Compound, Symmetry, Case, Method, Remark, "Q_int (equilibrium, Mo-rich, from the most stable site) [eV]", "Q_int (equilibrium, C-rich, from the most stable site) [eV]"
Mo2C, Pbcn, "dissolved Nb, rich limits set by the pure elements or spontaneous vacancies, ignoring other compounds", RPBE on r2SCAN geometries, not checked against measurements, 7.14, 7.42